DFT results

Ni<sub>2</sub>Co<sub>3</sub>Fe<sub>5</sub> (P4/mmm, #123) by PET-OMat-S (machine-learned potential) -> G<sub>H</sub> 63.45 GPa, isotropic Young's modulus in the Voigt–Reuss–Hill (VRH) scheme 168.3 GPa, single-crystal elastic constant C11 200.6 GPa, single-crystal elastic constant C12 132.2 GPa, single-crystal elastic constant C13 146.2 GPa, single-crystal elastic constant C33 201.3 GPa
ordered Mg<sub>0.5</sub>Zn<sub>0.5</sub>O (P-6m2, #187) by GGA-PBE -> G<sub>H</sub> 51.20 GPa, isotropic Young's modulus in the Voigt–Reuss–Hill (VRH) scheme 135.9 GPa, single-crystal elastic constant C11 184.4 GPa, single-crystal elastic constant C12 120.8 GPa, single-crystal elastic constant C13 94.82 GPa